Crystal & Symmetry & Functional & Remark & Result \\
\hline
ScAlN2 (110) [wurtzite (10-10)]/SiGe (110) heterostructure & - & r²SCAN+rVV10 with HSE06 band edges & - & hole barrier from ScAlN2 into SiGe -2.30 eV; electron barrier from SiGe into ScAlN2 0.902 eV \\
titanium disilicide (010) (Cmcm) contact on potassium zinc fluoride (100) & - & r²SCAN+rVV10 with HSE06 band edges & this method failed a lab check: a barrier's change between two metals on one substrate & ΦBn 1.70 eV; ΦBp 4.68 eV \\
MoSeS on MoSTe & - & r²SCAN+rVV10 with HSE06 band edges & - & electron barrier from MoSTe into MoSeS -0.992 eV \\
Ta3Mn3N & I4_1md & r2SCAN & - & volume 13.7 Å³/atom \\
Ta4CN & P-3m1 & r2SCAN & - & volume 13.6 Å³/atom \\
single-layer platinum ditelluride/hafnium nitride (100) & - & r²SCAN+rVV10 & the sheet didn't stay whole & work per unit area to rigidly separate the interface 1.56 J/m2; out-of-plane spacing between the 2D layer and the electrode 2.90 angstrom; contact work function 2.31 eV; vacuum level shift on adding the 2D layer 2.20 eV \\
two-layer V2O5 & - & r²SCAN+rVV10 & - & W_sep 0.441 J/m2; shear stiffness 83.3 GPa/nm; vertical separation Δz from the lower layer's top atom to the upper layer's bottom atom 0.0959 angstrom \\
HfSi3 on zirconia & - & r2SCAN & a learned potential made the glass & work function of the separated electrode 4.31 eV; unrelaxed Wad 1.76 J/m2 \\
InxGa1−xAs (x = 0.4375)–In0.1875Al0.8125As0.6875Sb0.3125 heterointerface, coherently strained to (001)-oriented In0.82Al0.18As & - & HSE06 + SOC & - & electron barrier from In0.4375Ga0.5625As into In0.1875Al0.8125As0.6875Sb0.3125 0.987 eV; hole barrier from In0.4375Ga0.5625As into In0.1875Al0.8125As0.6875Sb0.3125 0.130 eV; calculated energy gap of In0.4375Ga0.5625As 0.358 eV; calculated energy gap of In0.1875Al0.8125As0.6875Sb0.3125 1.47 eV \\
bismuth oxychloride (001)/zinc diarsenide (100) heterostructure & - & r²SCAN+rVV10 with HSE06 band edges & - & hole barrier from BiOCl into ZnAs2 -3.18 eV; electron barrier from ZnAs2 into BiOCl -0.696 eV \\
P4/nmm BiOBr(001) on P4/nmm Bi2OS2(001) & - & r²SCAN+rVV10 with HSE06 band edges & - & hole barrier from BiOBr into Bi2OS2 -2.38 eV; electron barrier from Bi2OS2 into BiOBr -0.529 eV \\
Fm-3m LiF(100) on R-3m NaErS2(10-14) & - & r²SCAN+rVV10 with HSE06 band edges & 4f levels left out & hole barrier from LiF into NaErS2 -4.91 eV; electron barrier from NaErS2 into LiF 3.80 eV \\
ordered Hf0.875Zr0.125O2 & P-42m & r2SCAN & - & volume 14.1 Å³/atom \\
lead chlorofluoride (001)/tin selenide (010) (Cmcm) heterostructure & - & r²SCAN+rVV10 with HSE06 band edges & - & hole barrier from PbClF into SnSe -3.75 eV; electron barrier from SnSe into PbClF 0.0453 eV \\
Fm-3m SrCl2(110) on I-42d CuGaSe2(101) & - & r²SCAN+rVV10 with HSE06 band edges & - & hole barrier from SrCl2 into CuGaSe2 -3.00 eV; electron barrier from CuGaSe2 into SrCl2 2.29 eV \\
lithium hexafluorozirconate (10-11)/monoclinic bismuth vanadate (11-1) heterostructure, fit 2 & - & r²SCAN+rVV10 with HSE06 band edges & - & hole barrier from Li2ZrF6 into BiVO4 -3.00 eV; electron barrier from BiVO4 into Li2ZrF6 2.84 eV \\
cadmium selenide–indium phosphide heterointerface, coherently strained to (110)-oriented CdS0.5625Se0.4375 & - & HSE06 + SOC & - & hole barrier from CdSe into InP -0.324 eV; calculated energy gap of CdSe 1.35 eV; calculated energy gap of InP 1.17 eV \\
bilayer AgGaP2Se6 & - & r²SCAN+rVV10 & - & interlayer normal stiffness 45.3 GPa/nm; shear stiffness 13.4 GPa/nm; vertical separation Δz from the lower layer's top atom to the upper layer's bottom atom 3.29 angstrom \\
gallium antimonide (110)/lanthanum interface & - & r²SCAN with HSE06 band edges & this method failed a lab check: a barrier's change between two contacts on one III–V crystal; this method failed a lab check: a barrier's change between two nitrides or other such compounds on Si or Ge & ΦBn 0.0598 eV; ΦBp 0.478 eV \\
HgCdTe2 (001) [zincblende (100)] grown on cadmium telluride (100) & - & r²SCAN+rVV10 & - & ideal work of separation 0.677 J/m2; smallest cross-interface atomic separation 2.82 angstrom; interface dipole (ID) -0.0560 eV \\
Fm-3m PbF2(110) on F-43m ZnTe(110) & - & r²SCAN+rVV10 & - & ideal work of separation 0.626 J/m2; smallest cross-interface atomic separation 1.97 angstrom; interface dipole (ID) -1.31 eV \\
magnesium sulfide (100) grown on triclinic HZO (001) [baddeleyite (001)] & - & r²SCAN+rVV10 & - & ideal work of separation 1.76 J/m2; smallest cross-interface atomic separation 1.96 angstrom; interface dipole (ID) -0.558 eV \\
K2Fe2SiO6 & P4_3 & r²SCAN+U & - & net spin moment 0.00 μB/atom \\
Ti3P(100) surface & I-4 & r2SCAN & - & work function Φ 3.56 eV \\